First-principles data

Crystal	Symmetry	System	Functional	Remark	Result
Ga2Se2Te	I41md	-	SG4	-	elastic constant C44 17.53 GPa; Poisson's ratio (Hill average) 0.209; longitudinal speed of sound in a polycrystal 2.946 km/s; transverse speed of sound in a polycrystal 1.787 km/s; elastic Debye temperature 193.7 K
ThFe2Ge2	I4/mmm	(101) surface, 3.8 Å film	r²SCAN	-	net magnetic moment 0.9 μB/atom
CoAuAgSn2	P3m1	(11-20) surface, 4.3 Å film	r²SCAN	doubtful: the cells may differ in a second way, such as a distortion that only some of them made, so their differences needn't come from the stated change	work function 4.2 eV
VW3Se8	Pmm2	neutral W-site vacancy (v_W) (site 3 of 3), 24-atom supercell	GGA-PBEsol	doubtful	net spin moment of the cell 0.000 μB
Tl2PdBr4	P4/mmm	neutral Br-on-Pd antisite, 28-atom cell	HSE	-	calculated widest gap near the Fermi level 1.865 eV; calculated gap between filled and empty levels 0.000 eV
(11-20)-oriented CoPbO6At surface	P312	t_film = 5.2 Å	r²SCAN	-	mean distance to the nearest neighbour 1.872 Å; distance between the film's outermost nuclei 4.171 Å; shortest distance between two atoms 1.684 Å
CaPd4In2	-	(100) film, about 8 Å thick (on the ordered crystal's own axes), with Tl for the outermost In	EV93	-	work function 3.5 eV
(100)-oriented LaMn2SiN surface	Cmcm	t_film = 3.8 Å	HSE	not the ground state; doubtful: it includes the strain energy of another functional's geometry	surface energy 1.4 J/m2
Hf6NiSi2	P-62m	substitutional Ge on the Si site (Ge_Si), 1 out of 6	r²SCAN	-	density of states within about 0.4 eV of the Fermi level 0.799 states/eV per atom
(100)-oriented CaAuZn3 surface	I4mm	t_film = 4.1 Å	HSE	doubtful	density of states within about 0.2 eV of the Fermi level 0.395 states/eV per atom
(110)-oriented TaNb2W3 surface	P4/mmm	t_film = 4.5 Å	r²SCAN	-	mean distance to the nearest neighbour 2.657 Å; distance between the film's outermost nuclei 2.344 Å; shortest distance between two atoms 2.653 Å
Ti2WCo3AlGe2	Pm	-	r²SCAN	doubtful	volume 13 Å³/atom